First-principles data

1. monoclinic FeNb2Te5S (Cm): MACE-MPA-0 (machine-learned potential) (remark: doubtful: it includes the strain energy of another functional's geometry) formation energy from the elements -0.37 eV atom⁻¹
2. monoclinic Mg2TaN3 (C2/m), substitutional molybdenum on the tantalum site, 1-in-6 replacement: DFT (LDA) (remark: doubtful: the moment doesn't fit the electron count, so bands are partly filled on this k-mesh) computed largest eigenvalue gap in the neighborhood of the Fermi level 1.085 eV, computed HOMO-LUMO gap 0.000 eV
3. monoclinic InAlP2 (Pm), substitutional magnesium on the indium site (site 3 of 3), 1-in-6 replacement: DFT-HSE06 (remark: doubtful: it includes the strain energy of another functional's geometry) substitutional energy 0.69 eV
4. V2Te (P4/nmm), Se substituting for Te, 1 in 8: HSE06+D3(BJ) electronic density of states near the Fermi level (within about 0.4 eV) 0.511 states/eV per atom
5. hexagonal Ba3MnN3 (P6_3/m), (0001) surface, 13.6 Å thick layer: PBEsol+DMFT highest long-lived on-site d-electron moment in the paramagnetic (PM) phase 1.856 μB, largest equal-time local magnetic moment of any d shell 2.339 μB
6. BaCd (Pmma): DFT (LDA) electronic density of states near the Fermi level (within about 0.4 eV) 0.811 states/eV per atom
7. tetragonal FeRh3Al2 (P4/mmm): DFT-r2SCAN lattice parameter a 2.978 Å, cell parameter along the c axis 8.977 Å, crystal density 8.730 g cm⁻³, average nearest-neighbor distance 2.575 Å, minimum nearest-neighbour distance 2.567 Å
8. hexagonal YNi3Si2 (P6_3/mmc), substitutional lanthanum on the yttrium site, with 25% lanthanum: DFT-HSE06 electronic density of states near the Fermi level (within about 0.4 eV) 0.406 states/eV per atom
9. 2H-tungsten(IV) telluride, substitutional arsenic on the tellurium site, 1-in-16 replacement: optB88-vdW computed largest eigenvalue gap in the neighborhood of the Fermi level 0.451 eV, computed HOMO-LUMO gap 0.000 eV; vs experimental value: WTe2 (1T', 6-layer polytype): band gap 0.06 eV (quantum spin Hall monolayer on bilayer graphene/6H-SiC, ARPES)
10. monoclinic Ge4SeTe3 (Cm), neutral tellurium monovacancy (site 2 of 2), supercell of 24 atoms: DFT-r2SCAN computed largest eigenvalue gap in the neighborhood of the Fermi level 0.390 eV, computed HOMO-LUMO gap 0.390 eV
11. monoclinic MoVS3Se (Pm), two-dimensional (2D) nanosheet, 1 monolayer: HSE06+D3(BJ) electronic density of states near the Fermi level (within about 0.2 eV) 0.327 states/eV per atom
12. In2AlBAs4 (Amm2), Ga substituting for B, 1 in 4: DFT-HSE06 computed largest eigenvalue gap in the neighborhood of the Fermi level 0.451 eV, computed HOMO-LUMO gap 0.451 eV
13. tetragonal TiRu5Si4 (P4/mmm), (110) surface, 8.3 Å thick layer: DFT-r2SCAN electronic density of states near the Fermi level (within about 0.2 eV) 0.391 states/eV per atom
14. trigonal Nb2WSi3C6 (P3m1), substitutional tin on the carbon site (site 1 of 6), 1-in-24 replacement: r2SCAN+SOC (remark: doubtful: it includes the strain energy of another functional's geometry) substitutional energy 6.43 eV
15. SrCa2WN4 (Pmn21), Ba substituting for Sr, 1 in 4: DFT-r2SCAN substitutional energy 0.28 eV
16. kesterite copper zinc tin selenide (I-4), substitutional gallium on the tin site, 1-in-4 replacement: OFR2 (remark: doubtful: it includes the strain energy of another functional's geometry) substitutional energy -0.62 eV
17. trigonal MgCd7S8 (P3m1), substitutional silver on the cadmium site (site 2 of 3), 1-in-14 replacement: DFT-r2SCAN lattice parameter a 8.257 Å, cell parameter along the c axis 6.761 Å, avg. dopant–NN distance (4 neighbors) 2.518 Å, volume change per atom -0.566 %
18. tetragonal GdFe2B2 (I4/mmm), (100) surface, 3.6 Å thick layer: PBEsol+SOC electronic density of states near the Fermi level (within about 0.2 eV) 0.686 states/eV per atom, largest atomic spin magnetic moment 6.637 μB, maximum absolute site-resolved orbital moment m_orb 0.084 μB
19. NiPbF6 (R-3), (10-10) surface, 6.0 Å film: r2SCAN+rVV10 (remark: doubtful: it includes the strain energy of another functional's geometry) E_surf 0.71 J m⁻²
20. α-gallia, substitutional tungsten on the gallium site, 1-in-16 replacement: rev-vdW-DF2 (remark: doubtful: it includes the strain energy of another functional's geometry) substitutional energy 3.15 eV
21. orthorhombic Pb7S5SeTe (Imm2), substitutional phosphorus on the sulfur site (site 5 of 5), with 10% phosphorus: DFT-HSE06 computed largest eigenvalue gap in the neighborhood of the Fermi level 0.551 eV, computed HOMO-LUMO gap 0.000 eV
22. orthorhombic SrIrIn6 (Pmma), neutral strontium monovacancy, supercell of 32 atoms: r2SCAN+SOC electronic density of states near the Fermi level (within about 0.4 eV) 0.300 states/eV per atom
23. rhombohedral Pd3Te8 (R-3), substitutional platinum on the palladium site, 1-in-9 replacement: PET-MAD-S 1.6 (machine-learned potential) substitutional energy -0.12 eV
24. orthorhombic MgTiN2 (Pnma): DD-RSH-CAM computed band gap 2.03 eV